Simulation summary

cubic CuRhIrSi (F-43m), neutral Cu vacancy defect (v_Cu), 32-atom cell, from the pure elements by r²SCAN → ΔEf -0.08 eV
tetragonal ordered Zr0.5Hf0.5O2 (I4_1/a) by DD-RSH-CAM → calculated bandgap energy 6.90 eV
rhombohedral ZrTi2CrN4 (R3m) by SevenNet-0 (machine-learned potential) → lowest optical-branch frequency at the BZ center (negative for an imaginary mode) 93.22 1/cm
rhombohedral Sc8C3Se4O (R-3m), Br on the Se site (Br_Se) (site 1 of 2), 1 in 8 by r²SCAN → D(E) averaged from about 0.4 eV below to about 0.4 eV above EF 0.319 states/eV per atom
tetragonal CuAg4Mg5 (P4/mmm), In on the Ag site (In_Ag) (8-fold site), 1 in 16 by r²SCAN (remark: doubtful) → substitution energy 0.29 eV
SnAg4Au, (010)-oriented slab, about 9 Å thick (on the ordered crystal's own axes), with In for the outermost Sn by PBEsol+D3 → calculated bandgap energy 0.00 eV
trigonal ScYSe2 (P-3m1) by r²SCAN → V/N 22.5 Å³/atom
Ga4Al2P3Sb3 (Pm), neutral Sb vacancy (next to 2 Al and 2 Ga), 24-atom cell, from the pure elements by rev-vdW-DF2 (remark: doubtful: it includes the strain energy of another functional's geometry) → ΔEf 2.28 eV
antifluorite ReK2Br6 by LDA (remark: not the ground state) → formation energy per atom -1.24 eV/atom [measured: formation enthalpy -1036 kJ/mol (single crystal, 298 K)]
orthorhombic HfSe5 (Cmcm), neutral Hf vacancy defect (v_Hf), 36-atom cell, Hf-rich by SevenNet-0 (machine-learned potential) (remark: doubtful: it includes the strain energy of another functional's geometry) → ΔEf 4.54 eV
(110)-oriented tetragonal CuPtCo surface (I4mm), 11.3 Å film by EAM (force field) → γ_surf 2.35 J/m2
LiRuBi2O6 (P21/c) by r2SCAN+rVV10 (remark: not the ground state) → maximum local spin moment 1.668 μB
KBaHgSb (F-43m), (110) surface, 8.7 Å film by r2SCAN+rVV10 → γ_surf 0.50 J/m2
schreibersite (NiFe2P) by PBEsol+DMFT → largest screened d-shell local moment in the paramagnetic phase 1.908 μB, maximum short-time (τ = 0) d-shell moment 2.393 μB
In6P2As3Sb (P2/m), neutral Sb-on-P antisite, 24-atom cell by HSE12 → D(E) averaged from about 0.4 eV below to about 0.4 eV above EF 0.363 states/eV per atom
(100)-oriented tetragonal SnPb4SSe4 surface (I4/m), 4.8 Å film by r²SCAN → γ_surf 0.41 J/m2
Ag2Ga2SeTe3 (C2), P substituting for Te (site 2 of 2), 1 in 12 by r²SCAN → substitution energy 1.00 eV
La2CuZnSi2 (P-6m2), (11-20) surface, 8.3 Å film by AM05 → calculated bandgap energy 0.00 eV
orthorhombic Pd4ScLa2Sb3 (C222), Y on the La site (Y_La), 1 in 6 by rev-vdW-DF2 → D(E) averaged from about 0.4 eV below to about 0.4 eV above EF 0.500 states/eV per atom
orthorhombic AlIn2BP4 (Amm2) by r²SCAN → length of lattice vector a 3.836 Å, lattice parameter b 7.671 Å, c-axis lattice parameter 11.15 Å
(100)-oriented tetragonal MnCoCaGe2 surface (I-4m2), 5.9 Å film by HSE → D(E) averaged from about 0.2 eV below to about 0.2 eV above EF 0.240 states/eV per atom, maximum local spin moment 3.841 μB
monoclinic Al5Ni2Ru3 (P2/m) by TPSS → D(E) averaged from about 0.4 eV below to about 0.4 eV above EF 0.294 states/eV per atom
cubic CrRb3H6 (Fm-3m) by GGA-PBEsol → formation energy per atom -0.17 eV/atom
rhombohedral Hg2SiGeO6 (R-3) by MACE-MPA-0 (machine-learned potential) → V/N 10.7 Å³/atom